Calculated properties

crystal & system & method & remark & result \\
\hline
reaction Ru(C6H6)(chd)* → Ru(cyclo[CCHCHCHCHCH])(chd)* + H* on Ru(0001) precovered with 2.5 CN per nm² & 1.59 nm² cell, chd: 1,3-cyclohexadiene & harmonic transition-state theory on optB88-vdW//rev-vdW-DF2 & the same calculation in rev-vdW-DF2 missed its lab check on clean surfaces' barriers & 200 °C forward rate constant, log10(k/s⁻¹) 6.0; 300 °C forward rate constant, log10(k/s⁻¹) 7.2; 400 °C forward rate constant, log10(k/s⁻¹) 8.1; log10(k_rev/s⁻¹) at 300 °C, per site at unit coverages -16.1 \\
*BH3 → *BH2 + *H on Mo(110) predosed with chlorine to 5.3 atoms nm⁻² & 1.12 nm² cell & harmonic transition-state theory on RPBE//rev-vdW-DF2 & - & 200 °C forward rate constant, log10(k/s⁻¹) 12.0; 300 °C forward rate constant, log10(k/s⁻¹) 12.3; 400 °C forward rate constant, log10(k/s⁻¹) 12.5 \\